We ran DD-r2SCAN on diffusion of the Se_Si-Va_Si complex in beta-silicon carbide (path: the lowest for long-range travel, charge +1) (remark: not checked against measurements) and found that its lowest principal value of the saddle's elastic dipole less the ground state's orientation average (positive if it expands the crystal) is 4.4 eV, its middle principal value of the saddle's elastic dipole less the ground state's orientation average (positive if it expands the crystal) is 19.1 eV and its highest principal value of the saddle's elastic dipole less the ground state's orientation average (positive if it expands the crystal) is 23.8 eV.

When Mn incorporated on the Zn sublattice in ZnInGaO4 (indium gallium zinc oxide) [R3m] (modeled as ordered, defect of charge +1 with 4 unpaired spins, ignoring phonon scattering by free carriers, mean over all directions) is calculated with r2SCAN + T-matrix and Boltzmann transport (remark: this method missed its lab check on dopants that give free carriers; the defect's scattering is probably a little low; leaves out scattering by the defect's spin or reorientation; the real, disordered material conducts heat much less well), the threshold defect concentration (lowering the lattice thermal conductivity at 300 K by 10%) is 1.1e+20 cm⁻³.

When one impact of a neutral 25 eV O atom on clean m-HfO2(-111) (normal incidence, impact line 0.80 Å from an O atom 1.2 Å below the top and 1.59 Å from a Hf atom 1.2 Å below the top, slab at 0 K) is calculated with RPBE on r2SCAN geometries (remark: not checked against measurements; one trajectory, not a mean), the lasting energy change (of the relaxed slab holding the O and whatever left it, at rest, over the untouched slab and the free projectile) is -1.48 eV.

We ran r2SCAN meta-GGA on Tc incorporated on the Si sublattice in β-silicon nitride (total magnetic moment 1 μB for q = -2 and 0 μB for q = -3, metastable configuration at q = -2) (remark: one charge is never the lowest (negative U); such barriers missed their lab check, and real ones can be far lower) and found that its classical capture barrier from the configuration-coordinate curves (electron capture at charge -2) is 0.62 eV, its Marcus capture barrier (electron capture at charge -2) is 0.60 eV and its Marcus capture barrier (hole capture at charge -3) is 1.49 eV.